DFT results

formula & symmetry & system & theory & remark & result \\
\hline
Si2ON2 & #36 & Sb substituting for Si & DD-RSH-CAM & - & distance from the Sb atom to its nearest neighbour, O (charge +1) 1.84 Å; displacement of the Sb atom from the lattice site (charge +1) 0.07 Å; distance from the Sb atom to its nearest neighbour, O (charge 0) 1.95 Å; displacement of the Sb atom from the lattice site (charge 0) 0.37 Å; distance from the Sb atom to its nearest neighbour, N (charge -1) 2.02 Å; displacement of the Sb atom from the lattice site (charge -1) 0.58 Å \\
zircon-type HfSiO4 & - & Sb substituting for Si & DD-RSH-CAM & this charge state isn't settled & distance from the Sb atom to its nearest neighbour, O (charge -3) 2.00 Å; displacement of the Sb atom from the lattice site (charge -3) 0.88 Å \\